Within r²SCAN on HSE06 geometries, Tc(Ti) in rutile TiO2 (charge +1, spin 1, about C2 symmetry, nucleus: Ti with 6 O at 1.88 to 2.03 Å, 3.01 Å from the atom with the most spin, mean of 2 alike) (remark: hardly checked against measurements for such a metal; in a test radical the isotropic part was over 25% off the all-electron value) is found to have an isotropic part of the ⁴⁷Ti hyperfine tensor of -5.45 MHz and an axial component of the ⁴⁷Ti hyperfine tensor, (A∥ − a_iso)/2 of -0.37 MHz.